First-principles data

monoclinic Ga₂O₃ by AMSET (r2SCAN's bands fitted to HSE06's, with spin-orbit coupling) => mobility of electrons at 300 K by AMSET 209 cm²/(V s), peak power factor with electrons at 300 K by AMSET 3.5 μW/(cm K²), Seebeck coefficient with 10¹⁹ electrons per cm³ at 300 K by AMSET -120 μV/K, peak figure of merit with electrons at 300 K for an assumed lattice 0.09, mobility of electrons at 300 K by AMSET along the second-best axis 207 cm²/(V s), rate at which polar phonons scatter electrons in the pure crystal at 300 K 29.2 per ps; vs experimental value: electron mobility = 150 cm²/(V s) (β)
OsZnGaGe (P4₂nm) by r2SCAN => bulk modulus 139 GPa
K₅Se₃ (I4/m) by r2SCAN+rVV10 => shear modulus 13 GPa, Young's modulus 33 GPa
CsNaGa2Sb8 (Pmn21), temperature: 600, bands: hse06, carriers: electrons, doping: 19 by AMSET without the carriers' screening of phonons (r2SCAN's bands fitted to HSE06's, with spin-orbit coupling) => rate at which polar phonons scatter electrons in the pure crystal at 600 K 91.0 per ps, Seebeck coefficient with 10¹⁹ electrons per cm³ at 600 K by AMSET -311 μV/K
CsPb₂F₆ (Fm3̄m) by r2SCAN+rVV10 => formation energy -2.50 eV per atom
CsPrS₂ (R3̄m) by r2SCAN+rVV10 => volume 31.4 Å³ per atom
Fe₃Rh (Fm3̄m), (211) slab by r2SCAN => surface energy 2.56 J/m²
Ni6ZrO8 (Fm-3m) by r2SCAN => volume 11.8 Å³ per atom
Ba₁₆GeO₁₇ (P1) by r2SCAN+rVV10 => magnetic moment 0.00 μB per atom
GeSi₂N₄ (R3̄) by r2SCAN => magnetic moment 0.00 μB per atom
Mg₂HgZnSb₄ (Pc), (001) slab by r2SCAN => surface energy 0.37 J/m²
BaAu₂SiTe₄ (I222), temperature: 300 by r2SCAN+rVV10 => lattice thermal conductivity along c at 300 K by the Boltzmann equation in r2SCAN 0.53 W/(m K)